MnCrOF₅ (No. 1) by r²SCAN+rVV10 → net moment 0.00 μB per atom
K₃LaI₃Br₃ (No. 146) by r²SCAN+rVV10 → energy of formation -1.88 eV per atom